Simulation summary

* bare Mo(110), ordered monolayer of the carboxylic acid C13H23F3O2 (R-COOH → RCOO* + ½ H2, R = 12,12,12-trifluorododecyl), 3.58 molecules per nm², 1 per cell: optB88-vdW on rev-vdW-DF2 geometries (remark: this kind of calculation missed its lab check; such changes were mostly too negative; noisy by about 0.05 eV; a carboxylate has bent over, and binds through its carbon too) change in work function on coating 0.07 eV